| compound | case | theory | remark | ¹¹⁵In quadrupolar coupling constant C_Q [MHz] |
|---|---|---|---|---|
| amorphous InGaZnO4 of low density (5.53 g/cm³) | In atom (bonded to 6 O at 2.14 to 2.32 Å), defect-free, quenched sample 7 | HSE06 on r2SCAN geometries | such values missed their lab check, which had only other elements; a learned potential made the glass; the sign means little, as η is near 1 | 158 |